Computed values

| formula | system | functional | remark | result |
|---|---|---|---|---|
| amorphous In-Zn-O with In:Zn = 5:1 | In atom (bonded to 7 O; 3.93 Å from the defect) at interstitial H (charge -1; as H on metal; nearest metals In at 1.9 Å, In at 1.9 Å, In at 3.1 Å, In at 3.3 Å and Zn at 3.4 Å) | r2SCAN meta-GGA | such values missed their lab check, which had only other elements; a learned potential made the glass; usually not the lowest form at this charge | C_Q (e²qQ/h) of ¹¹⁵In -283 MHz; asymmetry parameter of the nuclear quadrupole interaction 0.21 |
| amorphous In-Ga-O with In:Ga = 3:1 | In atom (bonded to 6 O; 3.91 Å from the defect) at an O vacancy (charge 0; the missing O was bonded to 3 In and 1 Ga; nearest metals In at 1.5 Å, In at 2.4 Å, Ga at 2.5 Å, In at 2.6 Å and In at 2.8 Å) | HSE06 on r²SCAN geometries | such values missed their lab check, which had only other elements; a learned potential made the glass; it may ionize in a larger cell; includes a lasting rearrangement of the glass; the sign means little, as η is near 1 | C_Q (e²qQ/h) of ¹¹⁵In -172 MHz |
| non-crystalline In–Ga–Zn oxide with [In]:[Ga]:[Zn] = 3:2:1 | In atom (bonded to 6 O at 2.12 to 2.23 Å), non-defective cell, melt-quench realization 4 | LAK on r²SCAN geometries | such values missed their lab check, which had only other elements; a learned potential made the glass | C_Q (e²qQ/h) of ¹¹⁵In 151 MHz |
| amorphous In-Zn-O with In:Zn = 2:1 | In atom (bonded to 6 O; 3.60 Å from the defect) at interstitial H (charge -1; as H on metal; nearest metals In at 1.9 Å, In at 1.9 Å, In at 2.5 Å, In at 3.1 Å and In at 3.4 Å) | r2SCAN meta-GGA | such values missed their lab check, which had only other elements; a learned potential made the glass; the structure isn't a minimum in HSE06; usually not the lowest form at this charge; includes a lasting rearrangement of the glass; the sign means little, as η is near 1 | C_Q (e²qQ/h) of ¹¹⁵In 157 MHz; asymmetry parameter of the nuclear quadrupole interaction 1 |
| non-crystalline In–Ga–Zn oxide with [In]:[Ga]:[Zn] = 3:1:1 | In atom (bonded to 6 O; 3.85 Å from the defect) at an O vacancy holding one H (charge +1; as H on metal; the missing O was bonded to 2 In and 2 Zn; nearest metals Zn at 1.7 Å, Zn at 1.8 Å, In at 2.5 Å, In at 2.7 Å and Zn at 3.6 Å) | r2SCAN meta-GGA | such values missed their lab check, which had only other elements; a learned potential made the glass | C_Q (e²qQ/h) of ¹¹⁵In 145 MHz; asymmetry parameter of the nuclear quadrupole interaction 0.20 |
| amorphous In-Ga-O with In:Ga = 1:1 | In atom (bonded to 5 O; 3.58 Å from the defect) at an O vacancy (charge 0; the missing O was bonded to 1 In and 2 Ga; nearest metals Ga at 1.5 Å, Ga at 1.7 Å, In at 2.3 Å, In at 3.5 Å and In at 3.6 Å) | r2SCAN meta-GGA | such values missed their lab check, which had only other elements; a learned potential made the glass | C_Q (e²qQ/h) of ¹¹⁵In 398 MHz; asymmetry parameter of the nuclear quadrupole interaction 0.07 |
| amorphous In-Ga-Zn oxide (In:Ga:Zn = 2:1:3) | In atom (bonded to 6 O; 2.71 Å from the defect) at interstitial H (charge +1; as a hydroxyl; nearest metals In at 2.5 Å, In at 2.6 Å, Ga at 2.6 Å, Zn at 2.7 Å and In at 2.7 Å) | HSE06 on r²SCAN geometries | such values missed their lab check, which had only other elements; a learned potential made the glass | C_Q (e²qQ/h) of ¹¹⁵In 219 MHz |
| non-crystalline In–Ga–Zn oxide with [In]:[Ga]:[Zn] = 5:1:6 | In atom (bonded to 4 O and 1 H; to 5 O without the defect; 1.88 Å from the defect) at an O vacancy holding one H (charge -1; as H on metal; the missing O was bonded to 2 In and 1 Ga; nearest metals Ga at 1.6 Å, In at 1.7 Å, In at 2.4 Å, Zn at 3.3 Å and Zn at 3.7 Å) | LAK on r²SCAN geometries | such values missed their lab check, which had only other elements; a learned potential made the glass; it may ionize in a larger cell; metals trap two of the electrons, and in HSE06 such forms are almost never as stable as charge +1 | C_Q (e²qQ/h) of ¹¹⁵In 250 MHz |
| glassy In₂O₃ | In atom (bonded to 4 O; 3.47 Å from the defect) at interstitial H (charge -1; as a hydroxyl; nearest metals In at 2.5 Å, In at 2.6 Å, In at 2.8 Å, In at 2.9 Å and In at 3.0 Å) | HSE06 on r²SCAN geometries | such values missed their lab check, which had only other elements; a learned potential made the glass; it may ionize in a larger cell; metals trap two of the electrons, and in HSE06 such forms are almost never as stable as charge +1; includes a lasting rearrangement of the glass | C_Q (e²qQ/h) of ¹¹⁵In -281 MHz |
| amorphous In-Ga-Zn oxide (In:Ga:Zn = 4:1:1) | In atom (bonded to 6 O; 3.37 Å from the defect) at an O vacancy holding one H (charge -1; as H on metal; the missing O was bonded to 3 In; nearest metals In at 1.4 Å, In at 2.2 Å, In at 2.6 Å, In at 3.6 Å and Ga at 3.8 Å) | LAK on r²SCAN geometries | such values missed their lab check, which had only other elements; a learned potential made the glass; metals trap two of the electrons, and in HSE06 such forms are almost never as stable as charge +1; includes a lasting rearrangement of the glass | C_Q (e²qQ/h) of ¹¹⁵In -159 MHz |
| amorphous In-Ga oxide (In:Ga = 1:2) | In atom (bonded to 5 O; 3.69 Å from the defect) at interstitial H (charge +1; as a hydroxyl; nearest metals Ga at 2.4 Å, Ga at 2.5 Å, In at 3.0 Å, Ga at 3.2 Å and Ga at 3.3 Å) | LAK on r²SCAN geometries | such values missed their lab check, which had only other elements; a learned potential made the glass; includes a lasting rearrangement of the glass | C_Q (e²qQ/h) of ¹¹⁵In -204 MHz |
| non-crystalline In–Ga–Zn oxide with [In]:[Ga]:[Zn] = 2:3:1 | In atom (bonded to 6 O; 2.79 Å from the defect) at interstitial H (charge -1; as a hydroxyl; nearest metals Ga at 2.4 Å, Zn at 2.6 Å, In at 2.8 Å, Ga at 3.0 Å and Ga at 3.1 Å) | HSE06 on r²SCAN geometries | such values missed their lab check, which had only other elements; a learned potential made the glass; metals trap two of the electrons, and in HSE06 such forms are almost never as stable as charge +1; includes a lasting rearrangement of the glass; the sign means little, as η is near 1 | C_Q (e²qQ/h) of ¹¹⁵In -132 MHz |
| low-density amorphous InGaZnO₄ (5.24 g/cm³) | In atom (bonded to 5 O; 3.95 Å from the defect) at an O vacancy holding one H (charge -1; as H on metal; the missing O was bonded to 2 In and 1 Zn; nearest metals In at 1.5 Å, In at 1.8 Å, Zn at 2.1 Å, Ga at 3.3 Å and Zn at 3.5 Å) | r2SCAN meta-GGA | such values missed their lab check, which had only other elements; a learned potential made the glass; it may ionize in a larger cell; metals trap two of the electrons, and in HSE06 such forms are almost never as stable as charge +1 | C_Q (e²qQ/h) of ¹¹⁵In -326 MHz; asymmetry parameter of the nuclear quadrupole interaction 0.47 |
| non-crystalline In–Ga–Zn oxide with [In]:[Ga]:[Zn] = 10:1:1 | In atom (bonded to 5 O; to 6 O without the defect; 3.01 Å from the defect) at interstitial H (charge -1; as a hydroxyl; nearest metals In at 2.5 Å, In at 2.6 Å, In at 2.7 Å, In at 2.7 Å and In at 3.0 Å) | r2SCAN meta-GGA | such values missed their lab check, which had only other elements; a learned potential made the glass; it may ionize in a larger cell; metals trap two of the electrons, and in HSE06 such forms are almost never as stable as charge +1; includes a lasting rearrangement of the glass | C_Q (e²qQ/h) of ¹¹⁵In -92 MHz; asymmetry parameter of the nuclear quadrupole interaction 0.67 |
| amorphous In-Zn-O with In:Zn = 1:2 | In atom (bonded to 4 O; 3.68 Å from the defect) at an O vacancy holding one H (charge +1; as H on metal; the missing O was bonded to 1 In and 3 Zn; nearest metals Zn at 1.7 Å, In at 1.9 Å, Zn at 2.2 Å, Zn at 2.7 Å and In at 3.3 Å) | LAK on r²SCAN geometries | such values missed their lab check, which had only other elements; a learned potential made the glass; the sign means little, as η is near 1 | C_Q (e²qQ/h) of ¹¹⁵In 169 MHz |
| amorphous In-Zn-O with In:Zn = 1:3 | In atom (bonded to 6 O at 2.13 to 2.26 Å), non-defective cell, melt-quench realization 5 | LAK on r²SCAN geometries | such values missed their lab check, which had only other elements; a learned potential made the glass | C_Q (e²qQ/h) of ¹¹⁵In -152 MHz |
| amorphous In-Ga-Zn oxide (In:Ga:Zn = 1:2:1) | In atom (bonded to 5 O and 1 H; to 5 O without the defect; 2.29 Å from the defect) at an O vacancy holding one H (charge -1; as H on metal; the missing O was bonded to 2 In and 1 Ga; nearest metals Zn at 1.6 Å, Ga at 1.7 Å, In at 2.3 Å, In at 2.5 Å and In at 3.7 Å) | HSE06 on r²SCAN geometries | such values missed their lab check, which had only other elements; a learned potential made the glass; metals trap two of the electrons, and in HSE06 such forms are almost never as stable as charge +1 | C_Q (e²qQ/h) of ¹¹⁵In 242 MHz |
| amorphous In-Zn-O with In:Zn = 1:5 | In atom (bonded to 5 O at 2.09 to 2.22 Å), non-defective cell, melt-quench realization 3 | r²SCAN with semicore states | such values missed their lab check, which had only other elements; a learned potential made the glass | C_Q (e²qQ/h) of ¹¹⁵In 165 MHz |
| non-crystalline In–Ga–Zn oxide with [In]:[Ga]:[Zn] = 1:3:2 | In atom (with a share of the trapped electrons; neighbours O at 2.17, 2.24, 2.31, 2.40 and 2.61 Å; nearest metal Zn at 2.62 Å; 2.95 Å from the defect) at interstitial H (charge -1; as a hydroxyl; nearest metals Zn at 2.4 Å, Ga at 2.4 Å, In at 2.7 Å, Zn at 2.8 Å and Zn at 2.8 Å) | LAK on r²SCAN geometries | such values missed their lab check, which had only other elements; a learned potential made the glass; metals trap two of the electrons, and in HSE06 such forms are almost never as stable as charge +1 | C_Q (e²qQ/h) of ¹¹⁵In -343 MHz; asymmetry parameter of the nuclear quadrupole interaction 0.67 |
| non-crystalline In–Ga–Zn oxide with [In]:[Ga]:[Zn] = 1:4:1 | In atom (bonded to 5 O; to 6 O without the defect; 2.36 Å from the defect) at an O vacancy (charge +2; the missing O was bonded to 1 In, 2 Ga and 1 Zn; nearest metals In at 2.4 Å, Ga at 2.5 Å, Zn at 2.7 Å, Ga at 2.8 Å and Zn at 3.2 Å) | r2SCAN meta-GGA | such values missed their lab check, which had only other elements; a learned potential made the glass; includes a lasting rearrangement of the glass | C_Q (e²qQ/h) of ¹¹⁵In -366 MHz; asymmetry parameter of the nuclear quadrupole interaction 0.89 |
| amorphous In-Ga-O with In:Ga = 1:5 | In atom (bonded to 7 O; to 6 O without the defect; 2.68 Å from the defect) at interstitial H (charge -1; as a hydroxyl; nearest metals Ga at 2.6 Å, In at 2.7 Å, Ga at 2.8 Å, Ga at 3.1 Å and Ga at 3.2 Å) | r2SCAN meta-GGA | such values missed their lab check, which had only other elements; a learned potential made the glass; metals trap two of the electrons, and in HSE06 such forms are almost never as stable as charge +1; includes a lasting rearrangement of the glass; the sign means little, as η is near 1 | C_Q (e²qQ/h) of ¹¹⁵In 146 MHz; asymmetry parameter of the nuclear quadrupole interaction 0.90 |